DFT results

Within r2SCAN+rVV10, the band of the Si-Si stretch of SiH2 bonded to Si (one mode per cell) at the reacting site after the step Si2H6(g) → Si2H5* + H* (at the two atoms of one dimer (bare Si and bare Ge)) on clean Si(001)-2×1 (2.4 nm² cell) (remark: the product may have lower forms) is found to have a harmonic wavenumber of 424 cm-1.